{"formula": "2H-SnS2", "sg": "P-3m1", "case": "sheet, 1 layer", "xc": "vdW-DF-cx", "valence band maximum below the vacuum level [eV]": 6.82, "observed": "SnS2 (P-3m1): ionisation energy 6.44 eV (single crystal, 300 K, slight surface contamination, possible band bending, XPS)"}
{"formula": "tetragonal Pb₅S₂Se₃(100) surface", "sg": "I4/mmm, tetragonal", "case": "8.5 Å film", "xc": "GGA-PBEsol", "EA [eV]": 3.60}
{"formula": "monoclinic Ga₂TeSe", "sg": "Cm, monoclinic", "case": "2D form, 1 layer", "xc": "PBE0@PBE", "remark": "doubtful", "EA [eV]": 3.14}
{"formula": "monoclinic WMoTe₄", "sg": "Cm, monoclinic", "case": "2D form, 3 layers", "xc": "PBE+D3(BJ)", "energy of cleavage [J/m2]": 0.61}